Within PET-OMat-S (machine-learned potential), Co₃NiAl₄ (Im3̄m, No. 229) is found to have a formation energy of -0.61 eV/atom.